Relaxed structures from a DFT study of the aqueous oxidation of the Si-Si bond of SiH2(SiH3)-SiH3 (a cluster model of silicon) by H2O2; 4 further explicit waters, multistep oxidation

They can include metastable forms and fragments. Learned potentials proposed many of the starting structures.

The reactants' complex (18 H, 6 O and 3 Si atoms, singlet), relaxed in B3LYP-D4 in a continuum of water:
27
pbc="F F F"
Si 1.386 1.788 0.759
Si 2.274 -0.321 1.284
Si 1.575 -0.98 3.426
O -1.551 -2.11 -2.086
O -0.461 -1.931 -1.158
O -1.041 1.806 -2.489
O -2.89 0.158 -1.29
O 0.865 -0.141 -2.613
O -1.861 -0.86 1.006
H -0.098 1.73 0.743
H 1.857 2.262 -0.569
H 1.806 2.778 1.787
H 1.834 -1.325 0.28
H 3.761 -0.255 1.249
H 2.114 -0.042 4.447
H 2.042 -2.354 3.753
H 0.09 -0.955 3.506
H -2.135 -1.333 -1.887
H 0.126 -1.275 -1.64
H -1.754 1.304 -2.026
H -0.837 2.552 -1.905
H -3.852 0.269 -1.337
H -2.676 -0.046 -0.346
H 1.724 0.178 -2.298
H 0.255 0.639 -2.567
H -1.21 -1.249 0.378
H -1.344 -0.288 1.593

The products' complex (18 H, 6 O and 3 Si atoms, singlet), relaxed in B3LYP-D4 in a continuum of water:
27
pbc="F F F"
Si -0.397 -1.337 2.855
Si 1.061 0.223 1.87
Si -1.17 2.234 1.03
O -1.833 -1.171 -1.121
O 0.217 1.329 0.952
O 2.416 -0.901 -2.176
O 1.256 1.545 -1.744
O -1.256 1 -2.671
O 0.521 -2.554 -1.109
H -1.407 -0.626 3.684
H -1.107 -2.136 1.823
H 0.382 -2.255 3.728
H 1.806 0.956 2.927
H 2.037 -0.427 0.965
H -1.177 3.03 2.281
H -2.346 1.33 1.011
H -1.184 3.126 -0.149
H -2.138 -0.874 -0.251
H 1.766 -1.524 -1.76
H 3.235 -1.016 -1.67
H -0.343 1.259 -2.379
H 1.72 0.683 -1.893
H 1.028 1.536 -0.795
H -1.674 -0.342 -1.641
H -1.803 1.784 -2.516
H 0.724 -2.819 -0.2
H -0.334 -2.054 -1.051

An intermediate (18 H, 6 O and 3 Si atoms, singlet), relaxed in B3LYP-D4 in a continuum of water:
27
pbc="F F F"
Si -1.38 -2.236 1.253
Si 0.676 -1.103 1.287
Si 0.413 0.925 2.469
O 0.359 3.257 0.745
O 0.436 1.808 0.63
O 1.784 1.414 -1.613
O -1.732 1.29 -0.813
O -0.276 0.35 -2.668
O -0.229 -2.245 -2.495
H -2.371 -1.486 0.431
H -1.275 -3.61 0.687
H -1.939 -2.355 2.628
H 1.164 -1.038 -0.118
H 1.641 -1.964 2.033
H 0.414 0.184 3.829
H -0.946 1.522 2.623
H 1.569 1.822 2.776
H 1.197 3.479 1.19
H 1.368 1.558 -0.709
H 2.521 0.801 -1.467
H -0.238 -0.664 -2.615
H -0.967 1.489 -0.191
H -2.276 0.628 -0.358
H -0.961 0.676 -1.959
H 0.624 0.724 -2.32
H -0.065 -2.69 -3.342
H 0.493 -2.536 -1.913

An intermediate (18 H, 6 O and 3 Si atoms, singlet), relaxed in B3LYP-D4 in a continuum of water:
27
pbc="F F F"
Si -1.972 -1.904 2.539
Si -0.158 -0.427 2.738
Si -0.77 1.606 1.696
O 0.583 1.84 -0.888
O 0.524 0.928 0.265
O -0.069 -1.301 -1.142
O 2.299 -1.34 -2.503
O 2.703 1.247 -2.003
O -1.181 0.839 -2.425
H -2.089 -2.369 1.128
H -1.837 -3.111 3.401
H -3.249 -1.23 2.9
H 0.062 -0.164 4.191
H 1.051 -1.143 2.24
H -1.718 1.972 2.861
H -1.812 1.608 0.629
H 0.081 2.828 1.77
H -0.167 1.515 -1.531
H -0.474 -2.021 -0.635
H 0.147 -0.58 -0.49
H 3.46 1.325 -1.4
H 1.426 -1.456 -2.052
H 2.129 -1.515 -3.441
H 1.527 1.606 -1.363
H 2.621 0.271 -2.221
H -1.03 -0.085 -2.111
H -2.086 1.061 -2.153

An intermediate (18 H, 6 O and 3 Si atoms, singlet), relaxed in B3LYP-D4 in a continuum of water:
27
pbc="F F F"
Si -1.779 1.953 -2.92
Si -1.351 1.622 -0.636
Si 0.899 1.635 0.032
O -0.472 -0.914 -1.685
O -1.451 -0.343 -0.776
O 1.514 -2.476 -0.651
O -1.423 -1.605 1.527
O 0.981 -2.277 1.843
O 2.337 -0.362 2.98
H -0.729 2.835 -3.51
H -1.857 0.739 -3.784
H -3.072 2.678 -3.102
H -2.448 1.322 0.342
H -1.418 3.17 -0.396
H 1.619 2.765 -0.625
H 0.993 1.9 1.504
H 1.712 0.41 -0.203
H -1.026 -1.288 -2.392
H -1.432 -1.121 0.639
H 2.339 -2.031 -0.901
H 0.793 -1.922 -1.043
H -0.021 -1.98 1.783
H -1.742 -0.959 2.177
H 1.505 -1.527 2.281
H 1.284 -2.36 0.863
H 2.246 -0.372 3.947
H 1.999 0.508 2.705
